Calculated properties

MgCu₃Zn₂ (P6₃/mmc, hexagonal); HSE; calculated band gap 0.00 eV
HfO2 (P42/nmc), Er substituting for Hf, 1 in 8; GGA-PBEsol; net spin magnetisation per cell 4 μ_B; largest local magnetic moment (spin contribution) 3.057 μ_B
WFePt₂ (I4/mmm, tetragonal); GGA-PBEsol; lattice parameter a 3.773 Å; cell parameter along the c axis 7.890 Å; mass per unit volume 18.62 g cm⁻³; mean nearest-neighbour distance 2.668 Å; minimum interatomic distance 2.668 Å
bismite (Bi₂O₃); r²SCAN; calculated band gap 2.56 eV; vs experimental value: band gap 2.8 eV (approximate)
NiAs-type PtSn; SCAN+rVV10; DOS near EF (about ±0.4 eV) 0.326 states/eV per atom
Ba₃Sc₂Bi₄ (C2/m, monoclinic), (110)-oriented surface, t_film = 13.8 Å; GGA-PBEsol; calculated band gap 0.36 eV
FeCo₄Ni (P3m1, trigonal), (11-20)-oriented surface, t_film = 4.9 Å; GGA-PBEsol; net spin moment 1.76 μ_B/atom
LuNi, (010) surface slab, thickness ≈ 8 Å, La substituted for the outermost Lu; HSE; calculated band gap 0.00 eV